harmonic transition-state theory on optB88-vdW//rev-vdW-DF2 gives the reaction CHC(C)C* → CCC* + CH* on Ni(111) (remark: the same calculation in rev-vdW-DF2 missed its lab check on barriers) a log₁₀ of the forward rate constant kf (s⁻¹) at 200 °C of 7.6, a log₁₀ of the forward rate constant kf (s⁻¹) at 300 °C of 8.7, a log₁₀ of the forward rate constant kf (s⁻¹) at 400 °C of 9.4 and a lg(k_rev/s⁻¹) at 300 °C, site-normalised, unit coverages of 3.6. binary-encounter-Bethe (BEB) theory on Hartree-Fock orbitals with an ωB97M-V threshold predicts that gaseous (SiMeCl2)2 (name: 1,1,2,2-tetrachloro-1,2-dimethyldisilane) has a maximum total electron-impact ionization cross section of 22.8 Å². DFT (PBEsol) gives substitutional tantalum on the indium site (Ta(In)) in InAs (net charge +2 e) (remark: from a small supercell, whose images affect the defect strongly) a Ta–As distance to the 4 nearest As neighbors of 2.49 angstrom. hybrid DFT (HSE06) gives YPtGe in Pnma (r2SCAN structure, axes b < a < c) an areal ballistic conductance for transport normal to the (111) plane of 0.473 ×10¹⁵ S/m².